- intermetallic La₃Au₂Ag₃ (101̄0) [P6̄2m], 6.4 Å thick: r2SCAN+SOC (remark: doubtful: it includes the strain energy of another functional's geometry) surface energy 1.14 J m-2
- intermetallic VRuNiGa (100) [I4̄m2], 7.6 Å thick: mBEEF mean density of states in a window of roughly ±0.2 eV centred on E_F 0.747 states/eV per atom
- intermetallic Ta₄Cr₃ [Cmmm], W substituting for Ta (15-fold site), 1/16 substitution: AM05 mean density of states in a window of roughly ±0.4 eV centred on E_F 0.875 states/eV per atom
- RaS2 [C2/c], As substituting for S, 1 in 16: GAM (remark: doubtful: it includes the strain energy of another functional's geometry) substitution energy 1.75 eV